| Crystal | Space group | Case | Method | Remark | Result |
|---|---|---|---|---|---|
| GaAs | - | selenium atom occupying an arsenic lattice site neighboring a missing arsenic atom, μ_tot(q = 0) = 0 μB, μ_tot(q = -1) = 1 μB | HISS | one charge is never the lowest (negative U); the same atoms are lower as another defect; it has rearranged away from the named sites; such values missed their lab check | E_opt (vertical), electron photoionization to the conduction band from charge -1 1.42 eV; classical (Franck-Condon) emission energy for radiative hole capture at charge -1 0.29 eV |
| GaN | - | manganese atom occupying a gallium lattice site neighboring a fluorine interstitial, charge +2, spin 1/2, about Cs symmetry, nucleus: Ga with 4 N at 1.93 to 2.04 Å, 3.24 Å from the atom with the most spin, mean of 2 alike | r²SCAN on HSE06 geometries | may be spin-contaminated; the isotropic part lacks core polarization; in a test radical the isotropic part was over 25% off the all-electron value | Fermi contact term for ⁶⁹Ga 45.3 MHz; axial hyperfine coupling constant b of ⁶⁹Ga (with A∥ = a + 2b) 2.19 MHz |
| (2×2) phase of fcc-site O on Ir(111) at 1/4 ML coverage | - | Cl atom (bonded to Ge, and to Ir of the surface) of intact adsorbed GeCl4, adsorbate coverage of 0.98 per nm² | PBEsol ΔSCF on r²SCAN+rVV10 geometries | not checked against measurements; at best metastable, as a reacted form is lower | ΔBE(Cl 2p3/2) vs. Cl bonded to Ge in GeCl₄(g) (adsorbate-free surface work function Φ added) -2.43 eV |
| N-covered Nb(110) at a coverage of 19.6 N atoms/nm², starting from the clean surface | - | cell area 0.92 nm² | RPBE//r²SCAN+rVV10 | r2SCAN+rVV10 missed its lab check on level shifts | work function 4.48 eV; Δφ vs. the unmodified surface 0.09 eV |
| α-quartz GeO2 | P3121 | Mo migration by the interstitial mechanism, path: the lowest for long-range travel along one line, charge +2 | HSE | not checked against measurements | migration energy 1.09 eV |
| m-ZrO₂ | - | fluorine atom occupying an oxygen lattice site neighboring a hafnium atom occupying a zirconium lattice site, charge 0, spin 1/2, on the O site with 3 Zr at a mean 2.09 Å, about C1 symmetry, nucleus: Zr with 7 O at 2.07 to 2.26 Å, 3.39 Å from the atom with the most spin | DD-PBE0 on HSE06 geometries | - | net spin within the atom's Voronoi cell 0.036 electrons |
| Mg3CdTe4 | P-43m | interstitial C, an ordered alloy | r²SCAN+rVV10 with HSE06 band edges | a lower state may be missing; spin-orbit coupling matters here, and is left out; a charge may not be stable; an unsure finite-size correction; the host's gap may be too narrow | (+2/+3) triple donor level above the valence band 0.03 eV; (+2/+3) triple donor level below the conduction band 2.72 eV |
| amorphous In-Zn oxide (In:Zn = 5:1) | - | O atom (bonded to 4 In; 3.60 Å from the defect) at an O vacancy (charge +2; the missing O was bonded to 2 In and 1 Zn; nearest metals Zn at 2.3 Å, In at 2.5 Å, In at 2.9 Å, Zn at 3.2 Å and In at 3.2 Å) | LAK on r²SCAN geometries | such values missed their lab check; a learned potential made the glass | ¹⁷O quadrupolar coupling constant C_Q 3.18 MHz |
| reactant complex of the gas-phase ligand exchange MoO2(acac)2 + SiH2I2 → MoO2(acac)I + SiH2IOC(CH3)(CHC(CH3)(O)) | - | singlet; acac: acetylacetonate | PW6B95-D3(BJ)//ωB97X-D3(BJ) | not checked against measurements | enthalpy at 298 K with respect to the infinitely separated reactants -31.8 kJ/mol |
| amorphous phase of In-Ga-Zn-O with 2:1:3 cation stoichiometry | - | Zn atom (bonded to 5 O; 3.43 Å from the defect) at an O vacancy holding one H (charge +1; as H on metal; the missing O was bonded to 1 In, 1 Ga and 2 Zn; nearest metals Zn at 1.8 Å, Zn at 1.9 Å, In at 2.2 Å, Ga at 2.3 Å and Zn at 3.4 Å) | r²SCAN | not checked against measurements; a learned potential made the glass; without the cell's charged background, about 0.2 eV higher per unit of positive charge; with the core hole its sign may differ | Zn 1s binding energy shift without final-state effects, relative to the Zn average in the defect-free film 0.10 eV; ΔEB(Zn 1s, initial state) with respect to the same site in the defect-free cell 0.21 eV |
| oxidative addition reaction NiCl₂ + H₂S → NiH(SH)Cl₂ in the gas phase | - | - | ωB97X-D3(BJ) | spin-contaminated; a species has a lower, rearranged form | q(Ni) (Hirshfeld, product) 0.20 e |
| reaction Rh(CH2CHCHCH2)(Cp)* → Rh(cyclo[CCHCHCHCH])(CH2CHCHCH2)* + H* on Rh(100) | - | - | rev-vdW-DF2 | this method missed its lab check; an adsorbate's ring lies on the surface, and has nearly left its metal; it probably has a faster way to split | forward activation barrier from the adsorbed reactant 0.47 eV |
| pristine (110) face of RuAl | - | ordered monolayer of the sulfonic acid C12H26O3S (R-SO3H → RSO3* + ½ H2, R = dodecyl) | r²SCAN+rVV10 on rev-vdW-DF2 geometries | this kind of calculation missed its lab check; r2SCAN+rVV10's magnetism here may be an artefact | optimal packing density in terms of energy per molecule, comparing 3.19 and 3.99 3.19 molecules/nm² |
| α-cristobalite SiO₂(101) with a single-silanol density of 4.9 nm⁻² | - | band of the twist of CH2 bonded to C and N (mixed with the twist of CH2 bonded to two C; the lower in wavenumber of 2 such; one mode per cell) at the reacting site after the step O-H* + SiMe3(NC4H8) → O-SiMe2(NC4H8)* + CH4, simulation cell of 1.6 nm² | r²SCAN+rVV10 | not checked against measurements; the product may have lower forms | per-cell infrared absorption intensity for light polarized normal to the surface 1.3 km/mol |
| AlH₂Cl* → AlH₂* + Cl*, Al/Cu-terminated θ-CuAl₂(101) | - | - | harmonic transition-state theory on optB88-vdW//rev-vdW-DF2 | the same calculation in rev-vdW-DF2 missed its lab check on barriers | log₁₀ of the forward rate constant kf (s⁻¹) at 200 °C 10.9; log₁₀ of the forward rate constant kf (s⁻¹) at 300 °C 11.3; log₁₀ of the forward rate constant kf (s⁻¹) at 400 °C 11.5; common logarithm of the rate constant of the back reaction in s⁻¹ per site, at 300 °C and unit coverages 11.6; log10 of the reaction probability per incident gas molecule at 300 °C 0.0 |
| amorphous Ga2O3 | - | Ga atom (bonded to 4 O at 1.79 to 1.93 Å) (the higher in coupling of 2 such), defect-free, quenched sample 6 | r²SCAN | such values missed their lab check; a learned potential made the glass | ⁷¹Ga quadrupolar coupling constant C_Q 21.1 MHz; EFG tensor asymmetry 0.61 |
| (101̄0) surface of LaCl₃ | - | reaction La(dmae)3* → La vacancy + La(dmae)3(g) (dmae = 2-dimethylaminoethoxide) at a top La atom (originally bonded to 8 Cl), cell area 1.96 nm² | HSE06-D3(BJ)//r²SCAN+rVV10 | not checked against measurements | etch product desorption energy 5.27 eV |
| (011̄2) surface of InF₃ | - | reaction In(SCH3)3* → In vacancy + In(SCH3)3(g) at a top In atom (originally bonded to 6 F), cell area 1.17 nm² | RPBE//r²SCAN+rVV10 | not checked against measurements; a state may be metastable | etch product desorption energy 1.48 eV |
| bare InAs film surface, (110) orientation | - | reaction H2S → SH* + H* (dissociative adsorption), surface supercell of 1.57 nm² | RPBE//r²SCAN+rVV10 | not checked against measurements | E_ads before reaction (negative = bound) -0.24 eV; ΔE_rxn from the separated reactants to the product 0.53 eV; E(product, best site found) − E(separated reactants) -0.28 eV |
| CH2 adsorbed on Al/Cu-terminated η2-CuAl(001) (axes b < c < a) | - | - | r²SCAN+rVV10//rev-vdW-DF2 | the same calculation in rev-vdW-DF2 missed its lab check | formation energy referenced to gas-phase CH₄ and H₂ 0.88 eV |
| oxygen vacancy (V_O) in the vicinity of the β-Ga₂O₃(2̄01)/amorphous SiO₂ interface | - | 6.1 Å into β-Ga₂O₃ from interface 1, site bonded to 4 Ga | HSE | one site in one model; not converged with the cell's size; this method missed its lab check; includes rebonding | 1D configuration coordinate offset ΔQ, charge states +2/0 12.3 amu^½ Å |
| baddeleyite-type HfO₂ | - | indium atom occupying a hafnium lattice site neighboring a hydrogen interstitial, charge -1, spin 1/2, about C1 symmetry, nucleus: Hf with 7 O at 2.07 to 2.25 Å, 3.2 Å from the atom with the most spin | PBEsol on HSE06 geometries | hardly checked against measurements for such a metal; this charge is never the stable one; the orbital term is left out, and may be large; the isotropic part lacks core polarization | ¹⁷⁷Hf Fermi contact hyperfine interaction -10.2 MHz; axial part (A∥ − A_iso)/2 of the ¹⁷⁷Hf hyperfine tensor 5.36 MHz |
| near-interfacial V_O in an amorphous Al₂O₃/SiO₂ bilayer, both layers amorphous | - | within a-Al₂O₃, 3.2 Å beyond interface 2, first shell of 3 Al | HSE | one site in one model; this method missed its lab check | 27Al isotropic hyperfine interaction at the main spin-bearing atom, charge state +1 1047.3 MHz |
| elementary step AlH(CH₃)₂* → AlH(CH₃)* + CH₃* on Al₃Sc(111) (Al/Sc termination) precovered with 8.6 Cl per nm² | - | A = 1.16 nm² | harmonic transition-state theory on rev-vdW-DF2 | this method missed its lab check on clean surfaces' barriers | log₁₀ of the forward rate constant kf (s⁻¹) at 200 °C -0.7; log₁₀ of the forward rate constant kf (s⁻¹) at 300 °C 1.5; log₁₀ of the forward rate constant kf (s⁻¹) at 400 °C 3.0 |
| amorphous phase of In-Ga-Zn-O with 5:1:6 cation stoichiometry | - | Zn atom (bonded to 4 O; 2.97 Å from the defect) at interstitial H (charge -1; as a hydroxyl; nearest metals Zn at 2.3 Å, Zn at 2.4 Å, Zn at 2.5 Å, In at 2.5 Å and Zn at 2.8 Å) | LAK on r²SCAN geometries | such values missed their lab check; a learned potential made the glass; it may ionize in a larger cell; metals trap two of the electrons, and in HSE06 such forms are almost never as stable as charge +1 | electric quadrupole interaction constant C_Q(⁶⁷Zn) 20.3 MHz |
| •In≡As2O dangling bond with an added F, near the Al₂O₃/InAs(001) interface with In termination | - | 0.5 Å into InAs from its cation-terminated (001) underside, which forms interface 2 with Al₂O₃ | HSE | one site in one model; a nearby site is lower; a lower state of another sort isn't counted; the site was built around H, so may be tight; a lower structure may be missing; the passivant also bonds to other atoms; includes a wider rearrangement of the stack; not checked against measurements | F BE w.r.t. isolated atom (Fermi level at InAs VB maximum, positive = bound) 3.78 eV; Eb vs. free F atom (EF = Ev + Eg/2 in InAs, > 0 if bound) 3.91 eV; binding energy relative to an isolated F atom with the Fermi level at the conduction band minimum of InAs (positive = bound) 4.03 eV |
| α-Al₂O₃ | No. 167 | lanthanum atom occupying an aluminum lattice site neighboring a copper interstitial, charge +3, spin 1, about C1 symmetry, nucleus: O with 4 Al at 1.90 to 2.13 Å and 1 Cu at 1.92 Å, 1.92 Å from the atom with the most spin | DD-PBE0 on HSE06 geometries | the sign means little, as η is near 1 | ¹⁷O nuclear quadrupole coupling e²Qq/h -3.45 MHz |
| the reaction SiH2I2* → SiH2I* + I* on Si-terminated CoSi2(111) precovered with 6.3 I per nm² | - | 1.12 nm² cell | RPBE//rev-vdW-DF2 | the layer has a lower arrangement that the search missed; a lower path may have been missed; the reactant is unbound in this method, so this means little | forward activation barrier from the adsorbed reactant 1.83 eV |
| Si(111), with one H on each top Si atom, then modified (added H: 6.9 per nm²) | - | recoil ejection of H from the surface, kick along the outward normal to the H atom, which has 1 H-Si bond to the surface and is outermost, 1.15 nm² cell at 0 K, one trajectory after a recoil of 4.243 eV | r²SCAN molecular dynamics | - | potential energy change at 1.94 fs 0.63 eV; potential energy change at 4.16 fs 1.84 eV; potential energy change at 7.02 fs 2.88 eV; potential energy change at 11.61 fs 3.44 eV; potential energy change at 20.76 fs 3.80 eV |
| bare Ru(0001) | - | intact adsorbed ZnMe2, coverage 0.99 per nm² | r²SCAN on r²SCAN+rVV10 geometries | at best metastable, as a reacted form is lower | post-adsorption work function φ 4.36 eV |
| Zn(CH₃CH)(C₂H₅) + HCl abstraction channel of the gas-phase Cl + Zn(C₂H₅)₂ reaction | - | - | collision theory for hard spheres 5 Å across | not checked against measurements; no saddle was found, and the real rate may be far lower; the pair may be trapped as a complex | log10 of an upper bound on the high-pressure-limit rate coefficient in cm³ molecule⁻¹ s⁻¹ at 100 °C -9.4; log10 of an upper bound on the high-pressure-limit rate coefficient in cm³ molecule⁻¹ s⁻¹ at 200 °C -9.3; log10 of an upper bound on the high-pressure-limit rate coefficient in cm³ molecule⁻¹ s⁻¹ at 300 °C -9.3; log10 of an upper bound on the high-pressure-limit rate coefficient in cm³ molecule⁻¹ s⁻¹ at 400 °C -9.2 |
| fluorinated m-HfO₂(1̄11), F areal density 18.3 × 10¹⁴ cm⁻² | - | reaction Hf(C2H5)* + 3 F* → Hf vacancy + HfF3(C2H5)(g) at a top Hf atom (originally bonded to 6 F; already out on the surface, 6.3 Å from its lattice site), 1.31 nm² cell of a rebuilt version of the surface | ωB97M-V//r²SCAN+rVV10 | not checked against measurements; the surface has many rebuilt forms, and lower ones may exist; the surface is metastable, as it has a lower form | etch product desorption energy 2.57 eV |